Crystal & System & Method & Remark & ICOHP(H-N), mean for added H bonded to 1 N [eV] & Average H–N ICOBI of added H atoms coordinated to 1 N \\
\hline
initially bare GaN(10-10), after adsorbing 4.1 HBr per nm² & 0.99 nm² cell & r²SCAN+rVV10 & from a provisional projection & -8.60 & 0.83 \\